CaNi₂Si (space group P6₃/mmc, #194), r2SCAN lattice parameters and atomic positions by LAK + Boltzmann transport with a constant mean free path (remark: the same calculation in r2SCAN missed its lab check; so anisotropic that a polycrystal's value can lie far from the mean) => Hall carrier density at 295 K from the absolute value of the average Hall coefficient 5.78 ×10²² cm⁻³, Hall-effect mobility at 295 K per nm of carrier mean free path 1.06 cm² V⁻¹ s⁻¹
amorphous-Al₂O₃/β-Ga₂O₃(2̄01) stack, model's 26 Ga atoms bonded to four O in the β-Ga2O3 in a stack by PBEsol on HSE06 geometries (remark: atoms' shifts narrowly missed their lab check; one small model of the interface; the glass has partly ordered) => mean initial-state Ga 2p binding-energy shift (relative to the mean line inside the β-Ga2O3) 0.03 eV, lowest initial-state Ga 2p binding-energy shift (relative to the mean line inside the β-Ga2O3) -0.24 eV, highest initial-state Ga 2p binding-energy shift (relative to the mean line inside the β-Ga2O3) 0.25 eV
H₃PO₄-assisted hydrolysis of the Si–O bond in the silicon oxynitride cluster model Si(OSiH₃)₂(NH₂)-OSiH₃ in aqueous solution, 1 M etchant, 3 more waters treated explicitly, associative channel by ωB97M-V/C-PCM//B3LYP-D4 (remark: this method missed its lab check) => ΔGRC relative to isolated reactants (T = 25 °C) 32.0 kJ/mol, relative Gibbs energy of TS1 (Si-O formation, 25 °C, separated reactants taken as zero) 39.5 kJ/mol, ΔG of the first intermediate (adduct) vs. separated reactants at 25 °C 20.7 kJ/mol, G_rel of the 2nd TS (H transfer, 25 °C, reference: reactants at infinite separation) 32.7 kJ/mol, ΔG of the second intermediate vs. separated reactants (adduct, 25 °C) 3.7 kJ/mol, G(TS3, Si-O breaking + H transfer) − G(separated reactants) at 25 °C 30.4 kJ/mol
defect-free freestanding 1H-TaS₂ monolayer with one He atom on it, permeation TS by rev-vdW-DF2 => energy penalty for distortion of the host sheet 0.73 eV, magnetic moment from the integrated net spin density 0.00 Bohr magnetons
Mg and Si co-doped wurtzite GaN (4.17% and 4.17% of cation sites, respectively), unstressed, disorder represented by a single Ga₄₄Mg₂Si₂N₄₈ quasirandom cell by DFT-LDA (remark: not checked against measurements) => thickness coupling coefficient kt² 1.9 %
Si(100)-(2×1), with one Cl on each dimer atom, etch step (*Si)2CCl2 + HCl(g) → (*Si)CHCl2 + *SiCl (HCl breaking the C-Si back bond; once the site has reacted with 1 Cl2; C in place of the reacting Si atom), 1.18 nm² cell by HSE06-D3(BJ)//r2SCAN+rVV10 (remark: r2SCAN+rVV10 missed its lab check on barriers; a lower path may exist; includes the strain of a crowded layer) => forward barrier from the adsorbed state 2.29 eV, transition state energy ETS referenced to the free reactants 2.12 eV, reverse activation barrier 2.80 eV, overall forward barrier (maximum energy rise between any two states in reaction order) 2.29 eV
tantalum monocarbide (TaC) (space group Fm3̄m, #225), neutral Ta vacancy (V_Ta), rich limits from the elemental reference phases or the onset of spontaneous vacancy formation, neglecting secondary compound phases by optB86b-vdW on r2SCAN geometries (remark: not checked against measurements) => E_f (Ta-rich) 3.07 eV, E_f (C-rich) 2.47 eV
ordered Hf₀.₅Zr₀.₅O₂ (space group Pc, #7), vacancy-F pair (V_Hf–F_O), polar orthorhombic phase, Hf and Zr in alternate (001) planes, charge -3, on the O site with 2 Hf at 2.04 to 2.13 Å and 1 Zr at 2.17 Å, atom: O with 2 Zr at 2.04 to 2.16 Å and 1 Hf at 2.06 Å, 2.4 Å from the defect by r2SCAN meta-GGA => QTAIM atomic charge of O in the ground state -1.29 e, Δq_Bader(O) relative to the pristine bulk 0.05 e